Calculated properties

(010) As4Au2La3 surface (space group C2/m, monoclinic), 8.4 Å film by PBEsol -> electron work function 3.95 eV
(001) Ag2In surface (space group Cmcm, orthorhombic), 4.8 Å film by HSE06 -> electron work function 4.28 eV
Sr2In2Al (space group C2/m), (100) surface, 10.4 Å film by HSE12 -> electron work function 3.07 eV
(110) CoGa2Ru surface (space group Fm-3m, cubic), 8.3 Å film by PBEsol -> electron work function 4.87 eV
(100) SnV5 surface (space group Cmmm, orthorhombic), 4.3 Å film by LDA -> electron work function 5.04 eV
AlW, (001) thin film, about 11 Å thick by r2SCAN -> electron work function 4.04 eV
(10-11) Fe6Nb7 surface (space group R-3m, rhombohedral), 8.4 Å film by r2SCAN+rVV10 -> electron work function 4.10 eV
Pd2Si (space group P4/nmm), (100) surface, 9.3 Å film by PBEsol -> electron work function 4.73 eV [expt.: Pd2Si (P-62m): work function = 5.1 eV]
(010) CoFe surface (space group Cmme, orthorhombic), 5.9 Å film by PBEsol -> electron work function 5.04 eV
C2Ta2V, (11-20) thin film, about 9 Å thick (on the ordered crystal's own axes) by PBEsol -> electron work function 3.72 eV
(001) Ni2SeTe2 surface (space group P-1, triclinic), 19.9 Å film by PBEsol -> electron work function 4.73 eV
Cu2InZr, (110) thin film, about 9 Å thick, with Ag for the outermost Cu by HSE06 (remark: doubtful: this k-mesh is coarse for a metal) -> electron work function 4.70 eV
(11-20) AgCaPdZn surface (space group R3m, rhombohedral), 4.4 Å film by PBEsol (remark: doubtful) -> electron work function 4.03 eV
Ge3Rh5, (100) thin film, about 14 Å thick, with Pd for the outermost Rh by PBEsol -> electron work function 4.52 eV
(001) NbO3Sr surface (space group Pnma, orthorhombic), 5.7 Å film by r2SCAN+D3(BJ)-ATM -> electron work function 2.54 eV
(100) Ge3LaNi surface (space group I4mm, tetragonal), 4.4 Å film by LDA -> electron work function 4.39 eV
L10 NiFe (space group P4/mmm), (110) surface, 7.0 Å film by r2SCAN+rVV10 -> electron work function 4.68 eV
(10-10) GaNiTa surface (space group P-62m, hexagonal), 21.7 Å film by HISS -> electron work function 4.40 eV
CNb2STe (space group P3m1, trigonal), free-standing 2D crystal, 1 layer by HSE06+D3(BJ) (remark: doubtful) -> electron work function 5.74 eV
(100) ordered Ga0.5Al0.5As surface (space group Imm2, orthorhombic), 3.7 Å film by r2SCAN -> electron work function 5.67 eV
(101) FeHf4Si surface (space group P4/mcc, tetragonal), 8.2 Å film by mBEEF -> electron work function 3.86 eV
(11-20) Al2GaNi4Y surface (space group R-3m, rhombohedral), 10.0 Å film by PBEsol -> electron work function 4.41 eV
(0001) Al3Mo2V2 surface (space group R-3m, rhombohedral), 12.3 Å film by PBEsol -> electron work function 4.34 eV
(001) RhTa surface (space group P4/nmm, tetragonal), 17.9 Å film by HSE06 -> electron work function 3.43 eV